Computed values

Within DFT-PBEsol, rhombohedral Be₃CdSe₂Te₂ (R3m) is found to have a calculated minimum direct band gap of 1.565 eV. Within BEEF-vdW, BaYSe2F (P4/mmm) (-2% biaxial strain in the (001) plane) is found to have a calculated minimum direct band gap of 2.009 eV. Within v2-sregTM, tetragonal CsRbCa₂Sb₂ (P4mm) (using the CsRbCa₂Bi₂ cell parameters) is found to have a calculated minimum direct band gap of 1.735 eV. orthorhombic K₄SiGeP₄ (I222) (uniaxial [001] strain of +2%) was studied in HISS, where its calculated minimum direct band gap equals 2.534 eV.